First-principles data

DD-PBE0 gives triclinic C20H10F8O4 in P-1 a computed band gap of 4.81 eV. vdW-DF-cx predicts that orthorhombic ScCrB4 in Cmmm has a density of states within about 0.4 eV of the Fermi level of 0.241 states/eV per atom. HSE06 gives cubic Sr2YFeO6 in Fm-3m a formation energy of -2.48 eV per atom. r2SCAN predicts that orthorhombic CdSn3TeSe3 in Amm2 has a density of 6.254 g/cm³, a mean distance to the nearest neighbour of 2.909 Å, a lattice constant a of 4.253 Å, a lattice constant b of 12.18 Å, a lattice constant c of 8.540 Å and a mean distance from the Cd site to its 6 nearest neighbours of 2.967 Å. PBEsol gives trigonal VWMn4 in P-3m1 (at the lattice parameters of NbWMn4) a density of states within about 0.4 eV of the Fermi level of 1.465 states/eV per atom, a shear modulus (Hill average) of 91.12 GPa, a Young's modulus (Hill average) of 242.1 GPa, an elastic constant C11 of 367.9 GPa, an elastic constant C12 of 184.7 GPa and an elastic constant C13 of 158.8 GPa. M06-SX predicts that cubic Mn2CoSi in F-43m (at the lattice parameters of Mn2CoZn) (remark: doubtful: the cells may be in different spin or electronic states, so their differences needn't come from the stated change) has a largest spin moment on one atom of 4.042 μB. PBEsol0 gives monoclinic BeP2 in P2_1/c (10 GPa) a computed smallest direct gap of 2.322 eV. HSE12 predicts that orthorhombic PuGe in Pnma (under biaxial strain of +1.5% in the (100) plane, other dimensions fixed) has a magnetic moment of 2.91 μB per atom.